Calculated properties

According to harmonic transition-state theory on RPBE//rev-vdW-DF2, the reaction Ni(acac)2* → Ni(acac)* + acac* on Al/Ni-terminated NiAl(110) precovered with 7.3 CH3 per nm² (1.64 nm² cell, acac: acetylacetonate) (remark: the layer rearranges into a higher form than its reference, and a lower one may exist; getting through the layer probably has a higher barrier; DFT didn't follow the whole path; may be too fast, as any rise to the separated fragments isn't counted; the reactant is unbound in this method, so this means little) has a log10 of the rate constant of the forward reaction in s⁻¹ at 200 °C of -5.5, a log10 of the rate constant of the forward reaction in s⁻¹ at 300 °C of -2.3 and a log10 of the rate constant of the forward reaction in s⁻¹ at 400 °C of -0.1. At the harmonic transition-state theory on r²SCAN+rVV10//rev-vdW-DF2 level, the reaction Ru(C2H5)Cp(CO)2* + O* → Ru(C2H5)Cp(CO)* + CO2* on Ru(10-15) precovered with 5.9 O per nm² (1.69 nm² cell) (remark: the same calculation in rev-vdW-DF2 missed its lab check on clean surfaces' barriers; the layer rearranges into a higher form than its reference, and a lower one may exist; the barrier may be far too high, as the path may not begin at the reactant's lowest pose; the search may have missed a lower arrangement of the layer; the barrier may be too low, as DFT didn't follow the whole path; DFT didn't follow the whole path; may be too fast, as any rise to the separated fragments isn't counted) shows a log10 k_fwd (s⁻¹ per site, unit coverages) at 200 °C of -1.5, a log10 k_fwd (s⁻¹ per site, unit coverages) at 300 °C of 1.1 and a log10 k_fwd (s⁻¹ per site, unit coverages) at 400 °C of 2.8. According to harmonic transition-state theory on r²SCAN+rVV10//rev-vdW-DF2, MoOCl4* → MoCl4* + O* on Mo(321) precovered with 16.2 B/nm² (1.11 nm² cell) (remark: the same calculation in rev-vdW-DF2 missed its lab check on clean surfaces' barriers; it may split as it lands; the search may have missed a lower arrangement of the layer; the barrier may be far too high, as the top wasn't joined to the reactant; no saddle, as the path falls straight to the products; may be too fast, as any rise to the separated fragments isn't counted) has a log10 of the rate constant of the forward reaction in s⁻¹ at 200 °C of 7.4, a log10 of the rate constant of the forward reaction in s⁻¹ at 300 °C of 8.2 and a log10 of the rate constant of the forward reaction in s⁻¹ at 400 °C of 8.8. At the harmonic transition-state theory on rev-vdW-DF2 level, the reaction Ir(MeCp)(cod)* → Ir(cyclo[C(CH2)CHCHCHCH])(cod)* + H* on Ir(111) precovered with 5.0 O per nm² (1.61 nm² cell, cod: 1,5-cyclooctadiene) (remark: this method missed its lab check on clean surfaces' barriers; may be too fast, as any rise to the separated fragments isn't counted) shows a log10 of the rate constant of the forward reaction in s⁻¹ at 200 °C of 6.3, a log10 of the rate constant of the forward reaction in s⁻¹ at 300 °C of 7.5 and a log10 of the rate constant of the forward reaction in s⁻¹ at 400 °C of 8.3.